bare, unpassivated NiSi(010) (space group No. 62, Pnma setting, b shortest), Zr atom (bonded to 4 N, and to Ni and Si of the surface) of intact adsorbed Zr(NEtMe)4, 0.44 nm⁻² coverage by RPBE ΔSCF on r²SCAN+rVV10 geometries (remark: not checked against measurements; the thin slab distorts; the surface is metastable, as it has a lower form; partly dissociated, with a bond stretched by over 18%; less sure for a transition metal in a compound) → core-level Zr 3d5/2 binding-energy shift (relative to Zr bonded to 4 N in gaseous Zr(NEtMe)4, after adding the adsorbate-free surface's work function) 0.09 eV
hydroxylated m-HfO2 ((-111)) with surface densities of 2.3 terminal OH, 2.3 bridging OH and 2.3 H2O per nm², reaction O-H* + Ta(NMe2)5 → O-Ta(NMe2)4* + HNMe2 (first ligand exchange), lateral cell area of 1.31 nm² by r²SCAN+rVV10 → H-N distance at the transition state (a bond that the reaction forms) 1.52 Å, Ta-O distance at the transition state (a bond that the reaction forms) 2.29 Å, O-H distance at the transition state (a bond that the reaction breaks) 1.08 Å, Ta-N distance at the transition state (a bond that the reaction breaks) 2.18 Å, lower bound on the transition state's imaginary frequency 102 cm-1